Simulation summary

[r²SCAN+U] monoclinic CrP2O7 [P2_1/c], temperature: 300: share of the heat-carrying phonons' scattering that is by four-phonon collisions at 300 K by the Boltzmann equation in r2SCAN+U = 16.4 %, free path beyond which half of the heat is carried at 300 K by the Boltzmann equation in r2SCAN+U = 52.2 nm
[r²SCAN+U] Cu2Cd3(PO4)4 [P1]: share of the heat-carrying phonons' scattering that is by four-phonon collisions at 300 K by the Boltzmann equation in r2SCAN+U = 16.8 %
[r²SCAN+U] monoclinic ScV2O6 [P2_1], temperature: 300, grain: 20: share of the heat-carrying phonons' scattering that is by four-phonon collisions at 300 K by the Boltzmann equation in r2SCAN+U = 6.2 %, free path beyond which half of the heat is carried at 300 K by the Boltzmann equation in r2SCAN+U = 12.7 nm
[r²SCAN+U+rVV10] trigonal BaCoO2 [P3_121]: share of the heat-carrying phonons' scattering that is by four-phonon collisions at 300 K by the Boltzmann equation in r2SCAN+U = 11.7 %, free path beyond which half of the heat is carried at 300 K by the Boltzmann equation in r2SCAN+U = 37.5 nm, rise in the lattice thermal conductivity in r2SCAN+U with dispersion forces at 300 K with one isotope of each element = 0.14 %
[r²SCAN+U] LiIO3 [P63]: share of the heat-carrying phonons' scattering that is by four-phonon collisions at 300 K by the Boltzmann equation in r2SCAN+U = 10.9 %
[r²SCAN+U] triclinic Pb2Cu(PO4)2 [P-1], temperature: 300: share of the heat-carrying phonons' scattering that is by four-phonon collisions at 300 K by the Boltzmann equation in r2SCAN+U = 26.1 %, free path beyond which half of the heat is carried at 300 K by the Boltzmann equation in r2SCAN+U = 5.8 nm
[r²SCAN+U] MnAl2O4 spinel [Fd-3m], temperature: 300: share of the heat-carrying phonons' scattering that is by four-phonon collisions at 300 K by the Boltzmann equation in r2SCAN+U = 3.0 %, free path beyond which half of the heat is carried at 300 K by the Boltzmann equation in r2SCAN+U = 58.3 nm
[r²SCAN+U] triclinic Sr4SnN4 [P-1]: share of the heat-carrying phonons' scattering that is by four-phonon collisions at 300 K by the Boltzmann equation in r2SCAN+U = 6.5 %